At the r2SCAN level, Fe2As2N3Br3 [P1] shows a net moment of 0.0 μB/atom.
According to PBEsol+DMFT, Tl2NbBr6 [C2/m] has a computed band gap of 0.0 eV.
According to DD-RSH-CAM, TiSb2O6F2 [P-3m1] has a computed band gap of 4.6 eV.
According to vdW-DF-C09, Ti5S4Se6 [Cm] (Cm chemical order, 47% hetero-pairs) has a density of states within about 0.4 eV of the Fermi level of 0.322 states/eV per atom.
At the r2SCAN level, ZrCo6Ge4Si2 [P-6m2] (+3% biaxial strain in the (0001) plane) shows a volume of 13 Å³/atom.
According to HSE06, W3MoCu2Al10 [P4/mmm] (+1% biaxial strain in (001), no Poisson relaxation) (remark: doubtful: the average over energy may be far from the value at the Fermi level itself, and can even change the other way) has a density of states within about 0.4 eV of the Fermi level of 0.076 states/eV per atom.
At the r²SCANh level, MgAl2GeO6 [P-3m1] (-0.8% equibiaxial strain in (0001)) shows a computed smallest direct gap of 1.710 eV.
According to HSE06, FePt2Pd [Pmmm] has a computed band gap of 0.0 eV.
According to r2SCAN, AgCuAu2Sn2 [Immm] (uniaxial strain ε = -1% along [100]) has a volume of 19 Å³/atom.
According to GFN1-xTB (tight binding), orthorhombic Bi2Se3 (ε = +1.5% along [010], all other strain components zero) (remark: doubtful: it relaxed to a cell whose proportions differ from the given one's by over 8%) has an energy relative to the unstrained cell of 1.758 meV/atom and a uniaxial stress, positive in tension of 1.471 GPa.
At the PET-MAD-S 1.6 (machine-learned potential) level, B4PNSb2 [Pmm2] shows a volume of 13 Å³/atom.
According to PBEsol+DMFT, Ti3CoS6 [R-3] has a largest lasting moment of a d shell in the paramagnet of 1.077 μB, a largest instantaneous moment of a d shell of 1.569 μB and a mass enhancement of the quasiparticles of 2.955.
According to r2SCAN, KLaSSe [R3m] has a lowest optical phonon at the zone centre (negative if imaginary) of 94.15 cm⁻¹.
According to r²SCAN+D3(BJ), C2H12Ga2N2 [P2_1/c] (at a pressure of 8 GPa) has a longest distance from Ga to its first shell of neighbours of 1.558 Å and a change in volume of -25.41 %.
According to PBEsol, CaEuFe4Si4 [Cmmm] (-2% biaxial strain in the (010) plane) has a longest distance from Fe to its first shell of neighbours of 2.259 Å and a strain normal to the (010) plane of 2.660 %.
According to LDA, Ti5In11 [P4mm] has a density of states within about 0.4 eV of the Fermi level of 0.584 states/eV per atom.